DFT results

Ca6SbO8 [Fm-3m, No. 225] by r2SCAN → N(E_F) 0.16 per eV per atom
Mn2Pt5In [Pbam, No. 55] by r2SCAN → N(E_F) 0.29 per eV per atom
Tm4Ir7Ge6 [Im-3m, No. 229] by r2SCAN → N(E_F) 0.29 per eV per atom
TiVWMo3 [P2_1/m, No. 11] by r2SCAN → N(E_F) 0.66 per eV per atom
ordered SrMg0.8Zn0.2 [P4/mmm, No. 123] by r2SCAN → N(E_F) 0.82 per eV per atom
IrZn2 [P4/mmm, No. 123] by r2SCAN → N(E_F) 0.31 per eV per atom
Mg3Pd2Al7 [R-3m] by r2SCAN → N(E_F) 0.37 per eV per atom
Sc2VRu5Si2 [P4/mbm, No. 127] by r2SCAN → N(E_F) 0.45 per eV per atom